compound & symmetry & case & functional & BTE-calculated κ_latt in the direction of easiest heat flow at 300 K (DFT-HSE06) [W m-1 K-1] & isotopically pure mean κL at 300 K (HSE06, BTE) [W m-1 K-1] & HSE06-BTE ratio of four-phonon to total scattering for heat-conducting modes at T = 300 K [%] & phonon mean free path at 50% cumulative lattice thermal conductivity at 300 K (BTE, HSE06) [nm] & BTE-calculated a-axis lattice thermal conductivity κL at T = 300 K at the HSE06 level [W m-1 K-1] & lattice thermal conductivity along the b axis at 300 K from the Boltzmann transport equation with HSE06 [W m-1 K-1] & observed \\
\hline
Al2SiO5 & Imm2, no. 44 & temperature: 300 & HSE06 & 80.33 & 46.27 & 2.6 & 69.8 & 80.33 & 31.09 & Al2SiO5 (sillimanite, Pnma): thermal conductivity 9.11 W/(m K) (298 K) \\